Computed values

Crystal, System, Theory, Remark, Result
amorphous InGaZnO_x (In/Ga/Zn molar ratio 1/3/6), "Zn atom (neighbours O at 2.01, 2.01 and 2.02 Å; H at 1.75 Å; nearest metal Ga at 2.86 Å; 1.75 Å from the defect) at an O vacancy holding two H (charge 0; as two H on metals; the missing O was bonded to 1 Ga and 3 Zn; nearest metals Ga at 1.6 Å, Zn at 2.1 Å, Zn at 2.2 Å, Zn at 2.7 Å and Zn at 3.4 Å)", LAK on r²SCAN geometries, such values missed their lab check; a learned potential made the glass, QCC C_Q for Zn-67 45.8 MHz; asymmetry ηQ of the quadrupole coupling tensor 0.13
amorphous indium-zinc oxide (1:1 In:Zn), "Zn atom (neighbours O at 2.06, 2.07, 2.09 and 2.29 Å; H at 1.74 Å; nearest metal Zn at 2.78 Å; 1.74 Å from the defect) at an O vacancy with one H 2.3 Å away (charge -1; as H on metal; the missing O was bonded to 1 In and 3 Zn; the metals nearest to the vacant site are In at 1.9 Å, Zn at 2.0 Å, Zn at 2.2 Å, Zn at 2.2 Å and In at 3.0 Å)", HSE06 on r²SCAN geometries, "such values missed their lab check; a learned potential made the glass; it may ionize in a larger cell; metals trap two of the electrons, and in HSE06 such forms are almost never as stable as charge +1", QCC C_Q for Zn-67 -8.6 MHz; asymmetry ηQ of the quadrupole coupling tensor 0.37
amorphous gallium-zinc oxide (1:5 Ga:Zn), "Zn atom (with a share of the trapped electrons; neighbours O at 1.99, 2.01 and 2.09 Å; nearest metal Ga at 2.40 Å; 1.73 Å from the defect) at an O vacancy (charge 0; the missing O was bonded to 1 Ga and 3 Zn; nearest metals Ga at 1.4 Å, Zn at 1.7 Å, Zn at 2.0 Å, Zn at 2.3 Å and Zn at 3.4 Å)", DFT (r2SCAN), "such values missed their lab check; a learned potential made the glass; the sign means little, as η is near 1", QCC C_Q for Zn-67 -14.9 MHz; asymmetry ηQ of the quadrupole coupling tensor 0.97
amorphous gallium-zinc oxide (1:2 Ga:Zn), "Zn atom (bonded to 4 O; 3.14 Å from the defect) at an O vacancy holding one H (charge +1; as H on metal; the missing O was bonded to 1 Ga and 3 Zn; nearest metals Zn at 1.8 Å, Zn at 1.9 Å, Zn at 2.8 Å, Ga at 3.0 Å and Zn at 3.2 Å)", LAK on r²SCAN geometries, such values missed their lab check; a learned potential made the glass; includes a lasting rearrangement of the glass, QCC C_Q for Zn-67 -37.0 MHz
amorphous indium-zinc oxide (1:2 In:Zn), "Zn atom (bonded to 4 O; 2.49 Å from the defect) at an O vacancy with one H 4.2 Å away (charge -1; as H on metal; the missing O was bonded to 2 In and 2 Zn; the metals nearest to the vacant site are In at 1.6 Å, Zn at 2.0 Å, Zn at 2.5 Å, In at 3.1 Å and Zn at 3.3 Å)", DFT (r2SCAN), "such values missed their lab check; a learned potential made the glass; it may ionize in a larger cell; metals trap two of the electrons, and in HSE06 such forms are almost never as stable as charge +1", QCC C_Q for Zn-67 20.5 MHz; asymmetry ηQ of the quadrupole coupling tensor 0.88
amorphous indium-zinc oxide (1:3 In:Zn), "Zn atom (bonded to 4 O; 3.98 Å from the defect) at interstitial H (charge +1; as a hydroxyl; nearest metals Zn at 2.3 Å, Zn at 2.4 Å, In at 2.6 Å, In at 2.8 Å and In at 2.9 Å)", DFT (r2SCAN), such values missed their lab check; a learned potential made the glass, QCC C_Q for Zn-67 23.9 MHz; asymmetry ηQ of the quadrupole coupling tensor 0.64
amorphous Ga-Zn oxide (Ga:Zn = 5:1), "Zn atom (bonded to 5 O; 3.86 Å from the defect) at an O vacancy holding one H (charge +1; as H on metal; the missing O was bonded to 3 Ga; nearest metals Ga at 1.7 Å, Ga at 2.7 Å, Ga at 2.8 Å, Ga at 3.1 Å and Ga at 3.4 Å)", HSE06 on r²SCAN geometries, such values missed their lab check; a learned potential made the glass, QCC C_Q for Zn-67 -11.3 MHz
amorphous indium-zinc oxide (2:1 In:Zn), "Zn atom (bonded to 4 O at 1.89 to 2.02 Å), pristine structure from quench run 4", LAK on r²SCAN geometries, such values missed their lab check; a learned potential made the glass, QCC C_Q for Zn-67 21.8 MHz
amorphous In-Zn oxide (In:Zn = 1:5), "Zn atom (bonded to 4 O; 2.54 Å from the defect) at an O vacancy holding two H (charge 0; as two H on metals; the missing O was bonded to 2 In and 2 Zn; nearest metals Zn at 1.9 Å, In at 2.2 Å, In at 2.5 Å, Zn at 2.7 Å and Zn at 3.6 Å)", HSE06 on r²SCAN geometries, "such values missed their lab check; a learned potential made the glass; the sign means little, as η is near 1", QCC C_Q for Zn-67 21.1 MHz
amorphous gallium-zinc oxide (1:1 Ga:Zn), "Zn atom (bonded to 4 O; 3.47 Å from the defect) at an O vacancy (charge 0; the missing O was bonded to 2 Ga and 1 Zn; nearest metals Zn at 1.5 Å, Ga at 1.6 Å, Ga at 2.5 Å, Zn at 3.0 Å and Ga at 3.3 Å)", LAK on r²SCAN geometries, such values missed their lab check; a learned potential made the glass, QCC C_Q for Zn-67 10.5 MHz
amorphous InGaZnO_x (In/Ga/Zn molar ratio 1/1/2), "Zn atom (bonded to 4 O; 3.90 Å from the defect) at an O vacancy holding one H (charge +1; as H on metal; the missing O was bonded to 2 Ga and 1 Zn; nearest metals Ga at 1.7 Å, Zn at 2.1 Å, Ga at 2.4 Å, Zn at 3.5 Å and Zn at 3.6 Å)", HSE06 on r²SCAN geometries, such values missed their lab check; a learned potential made the glass, QCC C_Q for Zn-67 -15.6 MHz
amorphous InGaZnO_x (In/Ga/Zn molar ratio 2/1/2), "Zn atom (bonded to 5 O at 1.96 to 2.17 Å), pristine structure from quench run 7", r²SCAN with semicore states, such values missed their lab check; a learned potential made the glass, QCC C_Q for Zn-67 -9.5 MHz
amorphous InGaZnO_x (In/Ga/Zn molar ratio 2/1/3), "Zn atom (bonded to 4 O; 3.65 Å from the defect) at interstitial H (charge -1; as H on metal; nearest metals Zn at 1.7 Å, Ga at 1.8 Å, In at 2.6 Å, Ga at 3.0 Å and Zn at 3.0 Å)", LAK on r²SCAN geometries, such values missed their lab check; a learned potential made the glass; usually not the lowest form at this charge, QCC C_Q for Zn-67 12.6 MHz
amorphous In-Ga-Zn oxide (In:Ga:Zn = 5:1:6), "Zn atom (bonded to 4 O; to 5 O without the defect; 3.68 Å from the defect) at an O vacancy (charge 0; the missing O was bonded to 4 Zn; nearest metals Zn at 1.6 Å, Zn at 1.6 Å, Zn at 1.7 Å, Zn at 2.1 Å and Ga at 3.5 Å)", DFT (r2SCAN), such values missed their lab check; a learned potential made the glass, QCC C_Q for Zn-67 -17.3 MHz; asymmetry ηQ of the quadrupole coupling tensor 0.57
amorphous InGaZnO_x (In/Ga/Zn molar ratio 2/1/1), "Zn atom (bonded to 4 O; 2.91 Å from the defect) at interstitial H (charge -1; as a hydroxyl; nearest metals Ga at 2.4 Å, In at 2.5 Å, Ga at 2.7 Å, Zn at 2.7 Å and In at 2.7 Å)", LAK on r²SCAN geometries, "such values missed their lab check; a learned potential made the glass; metals trap two of the electrons, and in HSE06 such forms are almost never as stable as charge +1; includes a lasting rearrangement of the glass", QCC C_Q for Zn-67 11.0 MHz
amorphous In-Ga-Zn oxide (In:Ga:Zn = 2:3:1), "Zn atom (bonded to 4 O; 2.97 Å from the defect) at an O vacancy (charge +2; the missing O was bonded to 2 In and 1 Ga; nearest metals In at 1.7 Å, Ga at 2.1 Å, In at 2.5 Å, Ga at 2.8 Å and Zn at 3.0 Å)", LAK on r²SCAN geometries, such values missed their lab check; a learned potential made the glass; includes a lasting rearrangement of the glass, QCC C_Q for Zn-67 28.3 MHz
amorphous Ga-Zn oxide (Ga:Zn = 2:1), "Zn atom (bonded to 4 O; 3.34 Å from the defect) at an O vacancy with two H 3.4 and 5.8 Å away (charge +2; as one H on metal and a hydroxyl; the missing O was bonded to 2 Ga and 1 Zn; the metals nearest to the vacant site are Ga at 1.7 Å, Ga at 2.0 Å, Zn at 2.2 Å, Ga at 3.3 Å and Zn at 3.4 Å)", HSE06 on r²SCAN geometries, such values missed their lab check; a learned potential made the glass; includes a lasting rearrangement of the glass, QCC C_Q for Zn-67 -14.1 MHz
amorphous InGaZnO_x (In/Ga/Zn molar ratio 1/3/2), "Zn atom (bonded to 3 O; to 4 O without the defect; 2.40 Å from the defect) at an O vacancy with one H 3.6 Å away (charge -1; as H on metal; the missing O was bonded to 1 Ga and 3 Zn; the metals nearest to the vacant site are Zn at 1.2 Å, Ga at 1.6 Å, Zn at 2.4 Å, Ga at 3.0 Å and Ga at 3.5 Å)", HSE06 on r²SCAN geometries, "such values missed their lab check; a learned potential made the glass; metals trap two of the electrons, and in HSE06 such forms are almost never as stable as charge +1", QCC C_Q for Zn-67 36.6 MHz
amorphous In-Ga-Zn oxide (In:Ga:Zn = 1:1:4), "Zn atom (bonded to 4 O; 3.91 Å from the defect) at an O vacancy with one H 2.9 Å away (charge -1; as H on metal; the missing O was bonded to 4 Zn; the metals nearest to the vacant site are Zn at 1.1 Å, Zn at 1.6 Å, Zn at 2.2 Å, Zn at 3.2 Å and Zn at 3.3 Å)", DFT (r2SCAN), "such values missed their lab check; a learned potential made the glass; metals trap two of the electrons, and in HSE06 such forms are almost never as stable as charge +1; includes a lasting rearrangement of the glass; the sign means little, as η is near 1", QCC C_Q for Zn-67 -29.5 MHz; asymmetry ηQ of the quadrupole coupling tensor 0.97
amorphous InGaZnO_x (In/Ga/Zn molar ratio 5/1/3), "Zn atom (bonded to 4 O; 2.63 Å from the defect) at interstitial H (charge -1; as H on metal; nearest metals In at 2.0 Å, In at 2.0 Å, Zn at 2.6 Å, Zn at 3.0 Å and Ga at 3.2 Å)", HSE06 on r²SCAN geometries, such values missed their lab check; a learned potential made the glass; usually not the lowest form at this charge, QCC C_Q for Zn-67 14.7 MHz
amorphous InGaZnO_x (In/Ga/Zn molar ratio 1/2/1), "Zn atom (bonded to 4 O at 1.94 to 2.09 Å), pristine structure from quench run 5", LAK on r²SCAN geometries, such values missed their lab check; a learned potential made the glass, QCC C_Q for Zn-67 -18.7 MHz
amorphous In-Ga-Zn oxide (In:Ga:Zn = 3:1:2), "Zn atom (bonded to 4 O; 3.23 Å from the defect) at an O vacancy (charge +2; the missing O was bonded to 3 In; nearest metals In at 2.5 Å, In at 2.6 Å, In at 3.0 Å, Zn at 3.2 Å and Zn at 3.4 Å)", DFT (r2SCAN), such values missed their lab check; a learned potential made the glass, QCC C_Q for Zn-67 21.8 MHz; asymmetry ηQ of the quadrupole coupling tensor 0.83
amorphous indium-zinc oxide (5:1 In:Zn), "Zn atom (bonded to 5 O at 2.01 to 2.19 Å), pristine structure from quench run 5", LAK on r²SCAN geometries, such values missed their lab check; a learned potential made the glass, QCC C_Q for Zn-67 -9.2 MHz
amorphous In-Ga-Zn oxide (In:Ga:Zn = 1:4:1), "Zn atom (bonded to 4 O; 3.87 Å from the defect) at an O vacancy (charge 0; the missing O was bonded to 1 In and 2 Ga; nearest metals In at 1.2 Å, Ga at 1.6 Å, Ga at 3.2 Å, Ga at 3.3 Å and Ga at 3.4 Å)", LAK on r²SCAN geometries, such values missed their lab check; a learned potential made the glass; includes a lasting rearrangement of the glass, QCC C_Q for Zn-67 28.2 MHz